DFT results

OH-terminated α-cristobalite SiO₂(101) bearing 4.9 single Si–OH groups per square nanometer, N atom (in C12H34N4Zr; bonded to H, 2 C and Zr) of reacted Zr(NEtMe)4 (turned into C12H34N4Zr (with H2 from the slab, on O)), adsorbate coverage of 0.61 per nm²; PBEsol ΔSCF on r2SCAN+rVV10 geometries (remark: not checked against measurements; other products may be lower); N 1s photoemission binding-energy shift ΔE_b from the N site bonded to 2 C and Zr in an isolated TEMAZr molecule 2.84 eV